{"formula": "Zn2PdBa(001)", "sg": "Cmcm, #63", "case": "3.8 Å thick film", "xc": "GGA-PBEsol", "density of states within about 0.2 eV of the Fermi energy [states/eV per atom]": 0.228}
{"formula": "Al3Ta5", "sg": "Cmmm, #65", "xc": "HSE", "density of states within about 0.4 eV of the Fermi energy [states/eV per atom]": 0.432}